GeSi3 in P-4m2 (at a pressure of 1.5 GPa) was studied in GFN1-xTB (tight binding), where its mean atomic volume equals 22.2 Å3/atom.